First-principles data

Crystal  Space group  Case  Method  Remark  Result
amorphous In-Zn oxide (In:Zn = 1:1)  -  O atom (bonded to 1 In and 3 Zn at 1.92 to 2.11 Å), defect-free, quenched sample 3  r²SCAN  such values missed their lab check; a learned potential made the glass  quadrupole coupling C_Q of ¹⁷O 1.72 MHz; field-gradient asymmetry η 0.13
gaseous GaF2Cl  -  -  PBE0-D3(BJ)  -  dipole moment 1.07 D; HOMO energy -10.13 eV; computed HOMO-LUMO gap 7.81 eV; zero-point energy 14.4 kJ/mol; standard entropy at 298 K 312 J/(mol K); harmonic wavenumber of the strongest infrared band 742 cm-1
H2Se adsorption complex on clean Cu(111)  -  coverage 1.14 per nm², intact  r²SCAN+rVV10  -  net Bader charge on the adsorbate 0.14 e; work function change on adsorption -0.75 eV
gas-phase reaction NbCl5(AsH3) → NbCl5 + AsH3  -  -  PBE0-D3(BJ)  not checked against measurements  bond dissociation enthalpy at 298 K 46.0 kJ/mol; reaction entropy at 298 K and 1 bar 150 J/(mol K)
aqueous-phase reaction of H2O with SiF3-Si(SiH3)3 (Si cluster model) that breaks the Si-Si bond  -  3 further explicit waters, in pure water, associative path  ωB97M-V/SMD//B3LYP-D4  this method missed its lab check  electronic energy of the reactant complex relative to the separated reactants -28.3 kJ/mol; electronic energy of the first transition state relative to the separated reactants (Si-O forms and H transfer) 0.6 kJ/mol; electronic energy of the first intermediate relative to the separated reactants (adduct) -48.2 kJ/mol; electronic energy of the second transition state relative to the separated reactants (Si-Si breaks) 14.9 kJ/mol; electronic energy of the second intermediate relative to the separated reactants (with the bond broken and a new group on the center) 5.2 kJ/mol; electronic energy of the third transition state relative to the separated reactants (3 H transfers) 20.9 kJ/mol
wurtzite ZnO with Ca on 33.3% of the cation sites  -  stress-free, one quasi-random Zn32Ca16O48 cell  r²SCAN+rVV10  -  density 4.593 g/cm³; effective polar phonon frequency (perpendicular to c) 392 cm-1; effective polar phonon frequency (along c) 314 cm-1
gaseous Al(acac)2⁺  -  singlet, cation of: bis(acetylacetonato)aluminium  ωB97X-D3(BJ)  -  Al-O distance (center to ligand) 1.759 Å; smallest O-Al-O angle 100 degrees; largest O-Al-O angle 114 degrees
SiMe3(NHSiMe3) adsorbed on β-Si3N4(0001) with 6.0 OH and 6.0 NH per nm²  -  coverage 0.67 per nm², intact  ωB97M-V//r²SCAN+rVV10  not checked against measurements; the surface is metastable, as it has a lower form  adsorption energy (negative if bound) -0.89 eV
O-terminated TiN(111) (1 ML of O on the sites of the next N layer, with H on one third of the O atoms)  -  surface Ti atom (bonded to H and 3 O, and to 2 Cl and Mo of the adsorbate; 0.8 Å above the adsorbate-free surface's top heavy atom) beside intact adsorbed MoCl5, coverage 1.08 per nm²  r²SCAN+rVV10  an idealized termination; may be in another magnetic state; a bond of the surface opens  bond length Ti-H 1.86 Å; shortest bond length Ti-O 1.88 Å; longest bond length Ti-O 1.91 Å; shortest bond length Ti-Cl (to the adsorbate) 2.39 Å; longest bond length Ti-Cl (to the adsorbate) 2.47 Å; bond length Ti-Mo (to the adsorbate) 3.08 Å
ligand substitution [Zr(OH)2(H2O)6]²⁺ + C4H6O6 ⇄ [Zr(C4H4O6)(H2O)6]²⁺ + 2 H2O in aqueous medium  -  ligand, in any protonation state: L-tartrate  ωB97M-V/C-PCM//B3LYP-D4 with no outer waters  not checked against measurements, and ωB97M-V/SMD's mean absolute error on binding constants is 8.1 log units  log10 of the equilibrium constant at 25 °C 6.3
CaAl2  Fd-3m, No. 227  V_Al–V_Ca complex  r²SCAN  not checked against measurements  migration volume 2.8 Å³; Vineyard attempt frequency 12 THz; magnitude of the saddle's imaginary frequency 3.5 THz
dissociation of gaseous Sn(NCO)4 into Sn(NCO)3 and NCO  -  -  B2GP-PLYP-D3(BJ)//ωB97X-D3(BJ)  not checked against measurements  bond dissociation energy at 0 K 3.68 eV